First-principles data

With G0W0@ωB97X-D3(BJ)//ωB97X-D3(BJ), we obtain for gaseous CoCl(NH2) (name: amidochlorocobalt) (remark: not checked against measurements) an electron binding energy of occupied level 1, numbered downward from the highest with degenerate levels taken together of 9.8 eV, an electron binding energy of occupied level 2, numbered downward from the highest with degenerate levels taken together of 10.0 eV, an electron binding energy of occupied level 3, numbered downward from the highest with degenerate levels taken together of 10.1 eV, an electron binding energy of occupied level 4, numbered downward from the highest with degenerate levels taken together of 10.8 eV, an electron binding energy of occupied level 5, numbered downward from the highest with degenerate levels taken together of 11.1 eV and an electron binding energy of occupied level 6, numbered downward from the highest with degenerate levels taken together of 11.1 eV. With G0W0@ωB97X-D3(BJ)//ωB97X-D3(BJ), we obtain for gaseous Co(O2CH) (name: (formato)cobalt) (remark: not checked against measurements) an electron binding energy of occupied level 1, numbered downward from the highest with degenerate levels taken together of 7.6 eV, an electron binding energy of occupied level 2, numbered downward from the highest with degenerate levels taken together of 7.9 eV, an electron binding energy of occupied level 3, numbered downward from the highest with degenerate levels taken together of 8.2 eV, an electron binding energy of occupied level 4, numbered downward from the highest with degenerate levels taken together of 9.1 eV, an electron binding energy of occupied level 5, numbered downward from the highest with degenerate levels taken together of 9.4 eV and an electron binding energy of occupied level 6, numbered downward from the highest with degenerate levels taken together of 9.7 eV. With G0W0@ωB97X-D3(BJ)//ωB97X-D3(BJ), we obtain for gaseous RuH2(PF3)2 (name: dihydridobis(trifluorophosphine)ruthenium) (remark: not checked against measurements) an electron binding energy of occupied level 1, numbered downward from the highest with degenerate levels taken together of 9.0 eV, an electron binding energy of occupied level 2, numbered downward from the highest with degenerate levels taken together of 9.2 eV, an electron binding energy of occupied level 3, numbered downward from the highest with degenerate levels taken together of 9.7 eV, an electron binding energy of occupied level 4, numbered downward from the highest with degenerate levels taken together of 12.0 eV, an electron binding energy of occupied level 5, numbered downward from the highest with degenerate levels taken together of 12.3 eV and an electron binding energy of occupied level 6, numbered downward from the highest with degenerate levels taken together of 12.4 eV. Calculations on gaseous PMe (name: methylphosphorus) with G0W0@ωB97X-D3(BJ)//ωB97X-D3(BJ) (remark: not checked against measurements) yield an electron binding energy of occupied level 1, numbered downward from the highest with degenerate levels taken together of 9.2 eV, an electron binding energy of occupied level 2, numbered downward from the highest with degenerate levels taken together of 11.0 eV, an electron binding energy of occupied level 3, numbered downward from the highest with degenerate levels taken together of 11.8 eV, an electron binding energy of occupied level 4, numbered downward from the highest with degenerate levels taken together of 14.7 eV, an electron binding energy of occupied level 5, numbered downward from the highest with degenerate levels taken together of 15.1 eV and an electron binding energy of occupied level 6, numbered downward from the highest with degenerate levels taken together of 16.8 eV. Calculations on gaseous AlH2(NiPr2) (name: (diisopropylamido)dihydridoaluminium) with G0W0@ωB97X-D3(BJ)//ωB97X-D3(BJ) yield an electron binding energy of occupied level 1, numbered downward from the highest with degenerate levels taken together of 8.4 eV. Calculations on gaseous TeCl(NHMe) (name: chloro(methylamido)tellurium) with G0W0@ωB97X-D3(BJ)//ωB97X-D3(BJ) yield an electron binding energy of occupied level 1, numbered downward from the highest with degenerate levels taken together of 8.3 eV. With G0W0@ωB97X-D3(BJ)//ωB97X-D3(BJ), we obtain for gaseous HfF2(NMe2)2 (name: bis(dimethylamido)difluorohafnium) (remark: not checked against measurements) an electron binding energy of occupied level 1, numbered downward from the highest with degenerate levels taken together of 8.7 eV, an electron binding energy of occupied level 2, numbered downward from the highest with degenerate levels taken together of 9.0 eV, an electron binding energy of occupied level 3, numbered downward from the highest with degenerate levels taken together of 11.7 eV, an electron binding energy of occupied level 4, numbered downward from the highest with degenerate levels taken together of 13.3 eV, an electron binding energy of occupied level 5, numbered downward from the highest with degenerate levels taken together of 13.5 eV and an electron binding energy of occupied level 6, numbered downward from the highest with degenerate levels taken together of 14.1 eV. Calculations on gaseous NbF5(OH2) (name: aquapentafluoroniobium) with G0W0@ωB97X-D3(BJ)//ωB97X-D3(BJ) (remark: not checked against measurements) yield an electron binding energy of occupied level 1, numbered downward from the highest with degenerate levels taken together of 14.2 eV, an electron binding energy of occupied level 2, numbered downward from the highest with degenerate levels taken together of 14.6 eV, an electron binding energy of occupied level 3, numbered downward from the highest with degenerate levels taken together of 14.9 eV, an electron binding energy of occupied level 4, numbered downward from the highest with degenerate levels taken together of 15.3 eV, an electron binding energy of occupied level 5, numbered downward from the highest with degenerate levels taken together of 15.7 eV and an electron binding energy of occupied level 6, numbered downward from the highest with degenerate levels taken together of 16.3 eV.